Computed values

TaNbBi2 [Pc] by PBE => mass per unit volume 12.39 g cm⁻³, mean NN distance 2.880 angstrom, cell length a 5.434 angstrom, length of lattice vector b 5.435 angstrom, lattice parameter c 6.843 angstrom, cell angle beta (conventional cell) 113.4 °
Pb₂SnSe₃ [P2/m], neutral interstitial H atom (Hᵢ), 24 atoms per supercell, pure elements as reference by rSCAN (remark: doubtful: it includes the strain energy of another functional's geometry) => defect formation energy 1.3 eV
CaPtGa [Pnma], (010) surface, 8.8 Å film by r2SCAN => surface energy per unit area 1.1 J/m^2
Si₈GeC₇ [Pm] by PBE => average DOS within approximately ±0.4 eV of the Fermi level 0.109 states/eV per atom